Calculations on splitting of RhH(PF3)4* into RhH(PF3)3* and PF3* on the (111) face of rhodium with preadsorbed hydrogen at 7.6 × 10¹⁴ cm⁻² (supercell area of 1.57 nm²) with rev-vdW-DF2 (remark: this method missed its lab check on clean surfaces' barriers) yield an activation energy from the adsorbed reactant of 0.00 eV and a transition-state energy relative to the gas-phase reactant of -1.49 eV.
With r2SCAN+rVV10, we obtain for the reaction Si2Cl6 → SiCl3* + SiCl3* (dissociative adsorption; SiCl3 = trichlorosilyl) on clean alpha-Al2O3 (0001) (1.37 nm² supercell) a zero-point vibrational energy (ZPVE) correction to the adsorption energy of the reactant before it reacts of 0.02 eV and a zero-point vibrational contribution to the energy of reaction, with the separated reactants as the zero of energy and the product as the final state of 0.00 eV.
Calculations on an O atom (bonded to 2 In and 3 Zn; 3.11 Å from the defect) at an O vacancy with one H 4.2 Å away (charge +1; as H on metal; the missing O was bonded to 3 In and 1 Zn; the metals nearest to the vacant site are In at 2.0 Å, In at 2.3 Å, In at 2.5 Å, Zn at 2.6 Å and Zn at 2.6 Å) in amorphous oxide of In and Zn in the atomic ratio 1:1 with DFT (r2SCAN) (remark: not checked against measurements; a learned potential made the glass; without the cell's charged background, about 0.2 eV higher per unit of positive charge; with the core hole its sign may differ) yield an initial-state ΔBE(O 1s) vs. the O mean in the defect-free film of -0.06 eV and an O 1s binding energy shift in the initial-state approximation, relative to the same atom without the defect of -0.10 eV.
Calculations on Cr on Zn's site in zinc-blende ZnS (F-43m) (in its lowest form at each charge) with DD-r2SCAN (remark: not checked against measurements) yield a charge-state +1 relaxation volume, Fermi level pinned to the valence band edge of 4.1 Å3, a relaxation volume in charge state +1 with the Fermi level at the conduction band minimum of 14.0 Å3, a (dE_f/dε_∥)_min over orientations, (001) biaxial strain, tension positive, q = +1, EF = E_VBM of -45 meV/%, a largest (most positive) strain derivative of the formation energy among defect orientations, (001) biaxial tension, charge state +1, Fermi level at the valence band maximum of -2 meV/%, a lowest slope of formation energy vs. tensile strain among defect orientations, uniaxial stress along [110], charge +1, Fermi level at the valence band maximum of -46 meV/% and a formation energy change per unit tensile strain under [110] uniaxial stress, highest value over orientations, q = +1, EF at the valence band maximum of -1 meV/%.
With r2SCAN + Landauer transport, we obtain for W substituting for Ni at the Σ5 (210)[001] symmetric tilt grain boundary in CsCl-type NiAl (5.45 solute atoms per nm²) (remark: this method missed its lab check on pure metals' clean boundaries; the solute changed the boundary's structure; may not be converged) a RA_doped − RA_clean of 0.911 fΩ m², a RA of 1.73 fΩ m², a mean electron reflection probability of 63.7 % and a Landauer G/A of 0.3688 ×10¹⁵ S/m².
Calculations on an antiparallel bilayer of GaSe-type InS on SnSe2 in AbC CbbC stacking (stacking order: bottom → top, anions: uppercase, in-plane lattices: strained to match) with rev-vdW-DF2 (remark: not checked against measurements) yield an electrostatic potential difference (vacuum above minus vacuum below) of 27.8 mV.
With r2SCAN+rVV10, we obtain for a free-standing Hf0.5Zr0.5O2 slab (parent phase: antipolar orthorhombic Pbca, orientation: (010), cation layers: 6) (hkl relative to a 10.0 Å × 5.2 Å × 5.1 Å cell, alternating Hf and Zr cation planes, each surface covered with 5 H2O per 51 Å² cell) (remark: not checked against measurements; the bare film is only metastable; some molecules are loosely bound and turn easily; sensitive to the arrangement of H) an IE shift vs. bare film (from bulk Ev, avg. of both faces) of -2.70 eV.
With DFT (r2SCAN), we obtain for B on Mg's site in MgO (Fm-3m) (net spin 1 μB at charge 0 and 0 μB at charge -1) (remark: such values missed their lab check) a relaxation energy in charge state 0, from the equilibrium geometry of charge state -1 of 2.66 eV.
With hybrid DFT (HSE06), we obtain for the Be-Sn pair (Be_C–Sn_C) in diamond (carbon) (charge -1, spin 1/2, about C3v symmetry, nucleus: C with 4 C at 1.52 to 1.57 Å and 1 Be at 2.06 Å, 2.06 Å from the atom with the most spin, mean of 3 alike) a smallest-magnitude principal component of the carbon-13 HFC tensor of 20.0 MHz, a principal ¹³C hyperfine coupling constant of intermediate magnitude of 20.1 MHz, a principal ¹³C hyperfine coupling constant of largest magnitude of 26.5 MHz and a core contribution to A_iso(¹³C) of -0.17 MHz.
Calculations on a Zn atom (bonded to 5 O; to 4 O without the defect; 2.73 Å from the defect) at interstitial H (charge -1; as a hydroxyl; nearest metals Ga at 2.5 Å, Zn at 2.5 Å, Ga at 2.5 Å, Ga at 2.5 Å and Ga at 2.7 Å) in amorphous multicomponent oxide with In, Ga and Zn cations in a mole ratio of 1:4:1 with LAK on r2SCAN geometries (remark: such values missed their lab check; a learned potential made the glass; metals trap two of the electrons, and in HSE06 such forms are almost never as stable as charge +1; includes a lasting rearrangement of the glass; the sign means little, as η is near 1) yield a ⁶⁷Zn C_Q of 25.6 MHz.
With PBEsol on r2SCAN+rVV10 geometries, we obtain for a shorted metal-ferroelectric-metal structure of Pca2_1 Hf0.5Zr0.5O2(001) with O-terminated RuO2(100) as top and bottom electrodes (8 cation planes thick, ordered alloy, rutile RuO2 strained to fit the film, abrupt single-domain model, polarization counted from cubic fluorite, with 1 O removed for each outermost cation at its top interface) (remark: not checked against measurements; an electrode reconstructed; sensitive to spin) a difference in average electron barrier height of the two interfaces (polarization up minus down) of 0.85 eV.
Calculations on the removal of one surface atom as MoBr4(g) on molybdenum (211) surface, bare before adsorption, with 12.4 × 10¹⁴ Br atoms/cm² adsorbed (0.97 nm² supercell) with rev-vdW-DF2//r2SCAN+rVV10 (remark: not checked against measurements; a rebuilt layer, which a real surface needn't reach; an upper bound; r2SCAN+rVV10's magnetism here may be an artefact) yield a ΔE_rem (minimum over sites found, any ligands supplied by the surface) of -0.32 eV.
With r2SCAN+rVV10, we obtain for HfO2:(Al,Ta) in the polar Pca2₁ phase, on 6.25% and 6.25% of cation sites respectively (epitaxially strained to the (001) plane of the polar phase at 0% biaxial strain, in its own lowest-energy orientation, single Hf28Al2Ta2O64 SQS) (remark: not checked against measurements) a pseudocubic lattice parameter, shortest axis of 4.979 Å, an intermediate edge length of the pseudocubic cell of 5.022 Å and a max(apc, bpc, cpc) of 5.233 Å.
Calculations on MgAl2O4 (magnesium aluminium oxide) (Fd-3m, cubic) (spinel structure, tensile strain along [100], other stress components free to relax) with DFT (r2SCAN) yield an ε_trans along [010] at ε_axial = +15% of -4.0 %.
With RPBE on r2SCAN geometries, we obtain for Bi incorporated on the N sublattice in ZrN (zirconium(III) nitride) (Fm-3m, cubic) (Δμi ≤ 0 and vacancy E_f ≥ 0 as the only bounds on the rich limits, no limits from other compounds) (remark: not checked against measurements) a solution energy of Bi under Zr-rich conditions, relative to bulk Bi of 7.87 eV and a solution energy of Bi under N-rich conditions, relative to bulk Bi of 9.84 eV.
With r2SCAN ΔSCF on r2SCAN+rVV10 geometries, we obtain for a C atom (bonded to 3 H and N; one of 6 alike) of intact adsorbed HfCp(NMe2)3 on bare (0001) β-Si3N4 (θ = 0.67 nm⁻²) (remark: not checked against measurements; the surface is metastable, as it has a lower form; partly dissociated, with a bond stretched by over 18%; at best metastable, as a reacted form is lower) a ΔEB(C 1s) relative to C bound to one N and 3 H in gaseous (C5H5)Hf[N(CH3)2]3 of 0.40 eV, a C 1s XPS binding energy shift due to initial-state effects, relative to C attached to 3 H and N in HfCp(NMe2)3 precursor vapor of 1.32 eV and a final-state term of ΔEB(C 1s) relative to C bonded to 3 H and N in gaseous Hf(C5H5)(NMe2)3 of -0.92 eV.
With rev-vdW-DF2//r2SCAN+rVV10, we obtain for the ligand transfer F* + Hhfac → hfac* + HF, which hands hfac to a top Hf atom (originally bonded to 6 F) on (-111) HfF4 (1.78 nm² supercell) (remark: r2SCAN+rVV10 missed its lab check on barriers; a more strongly bound state lies off this path) a largest cumulative energy rise from any state to a later one on the reaction and desorption pathway of 0.66 eV.
With rev-vdW-DF2, we obtain for HCO on Ru(0001) precovered with C6H10 (2,3-dimethylbutadiene) at 1.3 per nm² (1.59 nm² cell, dmbd: 2,3-dimethylbutadiene) (remark: this method missed its lab check on clean surfaces; an adsorbed state may be short-lived) a formation energy referenced to gas-phase CH4, H2O and H2 of 1.16 eV.
Calculations on ZrCl4 on unpassivated, bare Nb(110) (molecular adsorption, coverage 0.81 nm⁻²) with r2SCAN+rVV10 (remark: partly dissociated, with a bond stretched by over 18%) yield an E_def,surf of 0.90 eV, an adsorbate distortion energy of 5.41 eV, an E_int between the deformed adsorbate and surface of -10.44 eV, a dispersion component of the adsorption energy from the nonlocal correlation functional of -0.79 eV, a zero-point energy change upon adsorption (ΔZPE) of 0.01 eV and a highest harmonic wavenumber of the adsorbate of 252 cm-1.
Calculations on the aqueous conversion of [RuO(C2O4)(H2O)3] (octahedral, triplet, ligand bound by 2 carboxyl O) to [Ru(C2O4)(OH)2(H2O)2] (octahedral, singlet, ligand bound by 2 carboxyl O) (balanced by liquid water; ligand, in any protonation state: oxalate) with ωB97M-V/SMD//B3LYP-D4 with no outer waters (remark: not checked against measurements) yield a standard Gibbs energy change (ΔG°, 25 °C) of 20.9 kJ/mol.
Calculations on vacancy-mediated migration of Ga in RuSi (ruthenium monosilicide) (Pm-3m, cubic) (Ru-site species + V_Ru pair, chemical-potential range cut off by elemental precipitation or spontaneous vacancies, stability against other compounds not imposed) with PBEsol on r2SCAN geometries (remark: the same calculation in r2SCAN missed its lab check; may not be converged with the cell's size; diffusion in real samples may be far faster) yield a Ru-rich activation energy for diffusion via equilibrium vacancies of 4.95 eV and a Si-rich activation energy for diffusion via equilibrium vacancies of 4.03 eV.
Calculations on the reaction CCTBA → CO* + C11H10Co2O5* (dissociative adsorption) on unpassivated Co(0001) surface (0.84 nm² supercell) with transition-state theory on rev-vdW-DF2//r2SCAN+rVV10 (remark: r2SCAN+rVV10 missed its lab check on barriers; crowded by its periodic images) yield a log10 of the surface reaction rate constant in s⁻¹, starting from the adsorbed state, at 100 °C of 6.9, a log10 of the surface reaction rate constant in s⁻¹, starting from the adsorbed state, at 200 °C of 8.2, a log10 of the surface reaction rate constant in s⁻¹, starting from the adsorbed state, at 300 °C of 9.1 and a log10 of the surface reaction rate constant in s⁻¹, starting from the adsorbed state, at 400 °C of 9.7.
Calculations on an O atom (bonded to 3 Ga; 2.92 Å from the defect) at an O vacancy (charge 0; the missing O was bonded to 1 In and 2 Ga; nearest metals In at 1.4 Å, Ga at 1.5 Å, Ga at 2.5 Å, In at 3.4 Å and Ga at 3.6 Å) in amorphous In-Ga oxide (In:Ga = 1:5) with HSE06 on r2SCAN geometries (remark: such values missed their lab check; a learned potential made the glass) yield a ¹⁷O C_Q of 5.48 MHz.
With DFT (r2SCAN), we obtain for H diffusion along the coincidence interface of Cu(111) with N-terminated wurtzite AlN(000-1) (surface cell ratio 13:9, misorientation 13.9°, ε1 = -2.2% and ε2 = -2.2% in AlN) (remark: this method missed its lab check; an idealized interface; some host atoms leave their sites in the lowest form; the cell's two interfaces act on each other across the thin layer) a total activation energy for diffusion along [-101] of 1.01 eV, a total activation energy for diffusion along [1-21] of 1.01 eV, a change in diffusion activation energy from bulk to boundary (direction of lowest activation energy) of 0.65 eV and a lowest grain-boundary diffusion activation energy relative to bulk, including the segregation energy of -0.40 eV.